DFT results

DFT-r2SCAN predicts that an O atom (bonded to 3 In, 1 Ga and 1 Zn; to 3 In and 1 Ga without the defect; 2.79 Å from the defect) at an O vacancy (charge 0; the missing O was bonded to 1 In and 3 Zn; nearest metals Zn at 1.6 Å, In at 1.7 Å, Zn at 1.8 Å, Zn at 2.8 Å and Zn at 3.3 Å) in non-crystalline InGaZnO$_4$ (remark: such values missed their lab check; a learned potential made the glass; includes a lasting rearrangement of the glass) has a ¹⁷O quadrupole coupling C_Q (eQV_zz/h) of -2.90 MHz and a quadrupolar asymmetry of 0.37.